Crystal & Symmetry & Case & Functional & Remark & Result \\
\hline
Ni2In5 & C2/m & - & SevenNet-0 (machine-learned potential) & - & wavenumber of the lowest-lying optical phonon at the Brillouin zone centre (negative if imaginary) 12.86 cm⁻¹ \\
tetragonal In5Ru4Fe & P4/mmm & at 7.5 gigapascals & MS-PBEl & - & DOS within ~0.2 eV of EF 0.729 states/eV per atom; spin polarisation of the electronic states near the Fermi level -14.54 %; maximum atom-resolved spin moment 2.389 μB \\
CsNiO2 & Cmcm & spins alternating (001) planes & HSE & - & maximum atom-resolved spin moment 0.850 μB \\
trigonal SbGa3P4 & P3m1 & - & GGA-PBEsol & - & DOS within ~0.2 eV of EF 0.323 states/eV per atom \\
monoclinic InAg2Ni3 & C2 & at 20 gigapascals & r²SCAN & - & DOS within ~0.2 eV of EF 0.634 states/eV per atom \\
tetragonal Mn3Cr2V & P4/mmm & sheared by +3.38% between the [001] and [110] axes & optB88-vdW & - & DOS within ~0.2 eV of EF 1.357 states/eV per atom \\
Sc2TiN3 & P-3m1 & - & GGA-PBEsol & - & volume 10.4 Å^3/atom \\
trigonal V2SnS5Te & P3m1 & under biaxial strain of +1% in the (0001) plane & r²SCAN & - & total magnetic moment per atom 0.22 Bohr magnetons per atom \\
triclinic KPH & P1 & under uniaxial strain of -1.5% in the [100] direction & TASK & - & computed band gap 3.71 eV \\
Sr3Al3Ge2TaO14 & P321 & - & HSE & - & computed lowest direct bandgap 5.957 eV \\
Al5Cd & Pmma & - & GGA-PBEsol & without LO-TO splitting & maximum zone-center phonon frequency (no LO-TO splitting) 300 cm⁻¹ \\
trigonal CdGeIn2O5 & P3m1 & in the unit cell of CdGeGa2O5 & revM11 & - & computed lowest direct bandgap 7.692 eV \\
monoclinic PtRh6Mg & C2/m & - & LDA & doubtful: it includes the strain energy of another functional's geometry & formation energy per atom -0.11 eV/atom \\
rhombohedral Pd4CaO8 & R-3m & under biaxial strain of +3% in the (0001) plane & r²SCAN & - & out-of-plane strain ε⊥ for the (0001) orientation -3.730 % \\
triclinic C12H16NiO2S8 & P-1 & at 2 gigapascals & evGW0@r2SCAN & - & computed lowest direct bandgap 1.738 eV \\
orthorhombic NiPt4Mn3 & Cmmm & - & GGA-PBEsol & - & total magnetic moment per atom 0.00 Bohr magnetons per atom \\
triclinic C12H12Cl4N2Ni & P-1 & - & r2SCAN+rVV10 & doubtful & directional harmonic mean hole mass ⟨1/mh*⟩⁻¹ 4.050 m₀ \\
rhombohedral Al2Ti2HfN5 & R-3m & - & HSE & - & DOS within ~0.2 eV of EF 0.192 states/eV per atom \\
A15 Nb3Si & Pm-3n & -2.25% (001) biaxial strain, out-of-plane dimension fixed & LDA & - & DOS within ~0.2 eV of EF 1.218 states/eV per atom \\
C6H2Ga2Cl2O4 & P-1 & - & HSE06+D3 & - & distance from Cl to its farthest first-shell neighbor 2.123 Å \\
tetragonal Co2RhTa & P4/mmm & -3% (100) biaxial strain, out-of-plane dimension fixed & r²SCAN & - & mean NN distance 2.534 Å; d_min(Co–first shell) 2.534 Å; distance from Co to its farthest first-shell neighbor 2.590 Å \\
kesterite SnZnCu2S4 & - & +2.4% (110) biaxial strain, out-of-plane dimension fixed & BEEF-vdW & - & strain energy per atom 10.11 meV/atom; direction-averaged in-plane stress σip (positive for tension) 3.181 GPa \\
TaV2Ge2 & P4/mbm & +2% uniaxial strain along [100], other dimensions held & GGA-PBEsol & - & DOS within ~0.2 eV of EF 0.837 states/eV per atom; strain energy per atom 2.355 meV/atom; tension-positive uniaxial stress 3.937 GPa \\
tetragonal Ni4Co4N & I4/mmm & - & GGA-PBEsol & - & DOS within ~0.2 eV of EF 1.394 states/eV per atom; spin polarisation of the electronic states near the Fermi level -60.23 %; maximum atom-resolved spin moment 1.232 μB \\